Computed values

trisilylamine adsorbed on Ge(100)-(2×1), with one Cl on each dimer atom, coverage 0.78 per nm², intact
functional: r2SCAN+rVV10
remark: at best metastable, as a reacted form is lower in r2SCAN+rVV10
shortest nonbonded distance from adsorbate Si to surface Cl: 3.44 Å